Simulation summary

[BLYP+U] KTiF5 (Immm, orthorhombic) (remark: without LO-TO splitting): highest zone-center phonon frequency = 610 cm⁻¹
[DFT (LDA)] Cd2SnS2Se (P3m1, trigonal) (remark: without LO-TO splitting): highest zone-center phonon frequency = 240 cm⁻¹
[DFT-PBEsol] L12 Pd3Sn (remark: without LO-TO splitting): highest zone-center phonon frequency = 210 cm⁻¹
[DFT-PBEsol] dicopper tin trisulfide (Imm2, orthorhombic), at a pressure of 12 GPa (remark: without LO-TO splitting): highest zone-center phonon frequency = 404 cm⁻¹
[DFT-r2SCAN] Cu2HgGeS2Te2 (C2, monoclinic), -1% isotropic strain within the (010) plane (remark: without LO-TO splitting): highest zone-center phonon frequency = 339 cm⁻¹
[DFT-HSE06] dhcp palladium, uniaxially strained by +1.6% along [11-20] (remark: without LO-TO splitting): highest zone-center phonon frequency = 223 cm⁻¹
[DFT-PBEsol] Al3P2As (Pmn2_1, orthorhombic) (remark: without LO-TO splitting): highest zone-center phonon frequency = 448 cm⁻¹
[PET-OMat-S (machine-learned potential)] AlScGa (P63/mmc) (remark: without LO-TO splitting): highest zone-center phonon frequency = 276 cm⁻¹